First-principles data

Task: estimate the r2SCAN result for a Zn atom (bonded to 3 O; 3.68 Å from the defect) at an O vacancy holding two H (charge 0; as two H on metals; the missing O was bonded to 2 In, 1 Ga and 1 Zn; nearest metals Zn at 2.0 Å, Ga at 2.4 Å, In at 2.5 Å, In at 2.5 Å and Ga at 3.3 Å) in reduced-density amorphous InGaZnO4 (ρ = 4.75 g cm⁻³) (remark: such values missed their lab check; a learned potential made the glass).
Answer: quadrupole coupling C_Q of ⁶⁷Zn -49.2 MHz and field-gradient asymmetry η 0.70